Simulation summary

Compound	Space group	System	Functional	Calculated E_g [eV]
In2Al2AsSb3	P1, triclinic	(010)-oriented surface, 11.0-Å-thick slab	HSE06	1.12